Simulation summary

With WC, we obtain for Al3P2As (space group P3m1) a conduction-band effective mass of 0.31 m0.

Calculations on Mo3TaS8 (space group P-6m2) (+3% biaxial strain in the (0001) plane) with PBE+D3(BJ) yield a unit cell dimension a of 3.283 Å, a lattice parameter c of 23.83 Å, a mass density of 5.415 g/cm³, an average nearest-neighbour interatomic distance of 2.439 Å, a smallest first-neighbour distance of molybdenum of 2.430 Å and a maximum first-shell Mo–neighbour separation r_max of 2.432 Å.

Calculations on Zn5S3Se2 (space group Cm) (+1% uniaxial strain along [001]) with LDA yield a calculated lowest direct band-gap energy E_dir of 1.377 eV.

Calculations on ordered Ta0.5Nb0.5C (space group P-6m2) with MACE-MPA-0 (machine-learned potential) yield a K0 of 285 GPa.

Calculations on Al2NP (space group P-6m2) with PBE+D3(BJ) yield a lowest q = 0 optical phonon frequency ν_opt (minus sign if imaginary) of -308.2 1/cm.

With PBE, we obtain for In4PAs3 (space group Pmm2) (+3.6% biaxial strain in the (001) plane) (remark: without LO-TO splitting) a highest phonon wavenumber at q = 0 (without LO–TO splitting) of 277 1/cm.

Calculations on WC-type MoN (space group P-6m2) with PBEsol yield a ΔHf of -0.51 eV per atom. Experimentally, MoN (phase not stated) has a formation enthalpy of -70 kJ/mol.

With PBEsol, we obtain for Fe (space group Fm-3m) a mass density of 9.383 g/cm³, an average nearest-neighbour interatomic distance of 2.409 Å, a unit cell dimension a of 3.407 Å and a mean distance between the iron site and the 12 closest atoms of 2.409 Å. In experiments on Fe (Fm-3m), a = 3.59 Å (fcc, metastable fcc phase). In experiments on Fe (α (bcc), Im-3m), the density is 7.86 g/cm³.